According to r²SCAN+SOC, orthorhombic ZnGeN2 (Pna21) (remark: doubtful: it includes the strain energy of another functional's geometry) has an energy relative to the Ima2 phase of -468.6 meV/atom.
At the MACE-MPA-0 (machine-learned potential) level, alpha-quartz SiO2 shows an energy relative to the Ima2 phase of 2.89 meV/atom.